{"compound": "Ir₄Rh₅", "space_group": "#139", "system": "(100)-oriented surface, 8.1 Å thick film", "method": "DFT (PBEsol)", "work function [eV]": 4.80}
{"compound": "MoPd2Au2", "space_group": "P-3m1", "system": "(10-10) surface, 9.7 Å film", "method": "DFT (LDA)", "work function [eV]": 5.17}
{"compound": "NiBi₂O₆", "space_group": "#136", "system": "(001)-oriented surface, 9.8 Å thick film", "method": "DFT (LDA)", "work function [eV]": 5.35}
{"compound": "Ta₂Se", "system": "freestanding sheet", "method": "DFT (PBEsol)", "work function [eV]": 3.71}
{"compound": "Y₄CuIn", "space_group": "#11", "system": "(010)-oriented surface, 10.4 Å thick film", "method": "N12", "work function [eV]": 2.38}
{"compound": "Ti₂V₃Si₄", "space_group": "#14", "system": "(010)-oriented surface, 12.8 Å thick film", "method": "DFT (LDA)", "work function [eV]": 4.05}
{"compound": "alpha-Sr2VO4", "space_group": "I4/mmm", "system": "(100) surface, 5.7 Å film", "method": "HSE12s", "remark": "doubtful", "work function [eV]": 3.53}
{"compound": "VMo", "space_group": "Fd-3m", "system": "(110) surface, 8.6 Å film", "method": "DFT (PBEsol)", "work function [eV]": 4.69}